TASK gives a C dangling bond (backed by three Si) near the interface of nitrided SiO2 on 4H-SiC(11-20) (4H-SiC side, 0.8 Å from interface no. 2) (remark: one site in one model; one charge is only metastable; the same calculation in HSE06 failed its lab check) a thermodynamic transition level ε(+1/0) relative to the 4H-SiC valence band maximum of -0.53 eV.